| Formula | Symmetry | System | Method | Remark | Result |
|---|---|---|---|---|---|
| Ti4PbSrBa2O12 | Cm | - | GGA-PBE | - | cell volume per atom 13 Å3/atom |
| anti-NiAs-type NbN(10-10) | - | 5.1 Å film | r²SCAN | - | near-Fermi-level density of states (DOS, window half-width ≈ 0.2 eV) 0.698 states/eV per atom |
| Al5PAs4 | R3m | (11-20) surface, 8.0 Å film | MS2 | - | electron affinity (EA) 4.2 eV |
| Te | - | (0001) film, about 12 Å thick, with Se for the outermost Te | GGA-PBEsol | doubtful | near-Fermi-level density of states (DOS, window half-width ≈ 0.2 eV) 0.094 states/eV per atom |
| Ta3Ti3C4N2 | P4mm | neutral V_N center (next to 2 Ta and 4 Ti), 48-atom cell, from the pure elements | GGA-PBE | - | defect formation enthalpy ΔH_f 2.0 eV |
| ordered Hf0.5Zr0.5GeS | P4mm | - | SCAN | doubtful | near-Fermi-level density of states (DOS, window half-width ≈ 0.4 eV) 0.179 states/eV per atom |
| orthorhombic CuSe2(100) | - | 9.9 Å film | GGA-PBEsol | - | electron work function 5.0 eV |
| Si4GeC3 | P-43m | neutral V_Si center, 32-atom cell, from the pure elements | r²SCAN | doubtful | defect formation enthalpy ΔH_f 1.8 eV |